DFT results

MACE-MPA-0 (machine-learned potential) predicts that Si2GeSn (space group Cm) (uniaxially strained by -1.2% along [100]) has an energy relative to the unstrained structure of 0.895 meV/atom and a uniaxial tensile stress (negative in compression) of -0.975 GPa.
revPBE gives an atomically thin sheet of WSe2 a wavenumber of the lowest-lying optical phonon at the Brillouin zone centre (negative if imaginary) of 166.7 cm^-1.
PBE predicts that PbCaHf2O6 (space group P4/mmm) (at 3 GPa) has a calculated smallest direct gap of 3.427 eV.
PBE gives Li5BiO (space group F-43m) (remark: doubtful: the gap is so narrow that the bands may be inverted) a hole conductivity effective mass (directional harmonic mean) of 0.088 m₀.
PBEsol gives zinc blende TaN a D(E) averaged from about 0.2 eV below to about 0.2 eV above E_F of 0.628 states/eV per atom and a mean Fermi speed of 4.056 10⁵ m/s.
GW (G0W0@PBEsol) predicts that NaAlTe2 (space group I4/mcm) (uniaxially strained by +3% along [100]) has a calculated band gap E_g of 2.14 eV.
HSE06@PBE predicts that ZrSiC2 (space group P3m1) (+1.6% biaxial strain in the (0001) plane) has a calculated smallest direct gap of 1.747 eV.
r2SCAN predicts that Pb2HfTiO6 (space group P4/mmm) (at 20 GPa) has a calculated band gap E_g of 1.92 eV.